According to r²SCAN+rVV10, C8H8BrNO2 (space group P21) has a B0 of 12 GPa.